Within DFT-HSE06, Al4SiS4 (I-4) is found to have a computed minimum direct energy gap of 2.96 eV.